Computed values

compound	case	functional	remark	lower end of the Ru–Ru bond-length range [Å]	Ru-Ru bond length (max) [Å]	d(Ru–Br_ads) [Å]
Ru(0001), with a quarter layer of O in hcp hollows (2×2)	surface Ru atom (bonded to 9 Ru, and to Br of the adsorbate; 1.2 Å below the adsorbate-free surface's top heavy atom; one of 2 alike) beside reacted TiBr4 (split into Br3Ti (on O and Ru) and Br (on Ru)), coverage 0.99 per nm²	r2SCAN+rVV10	other products may be lower	2.56	2.73	2.60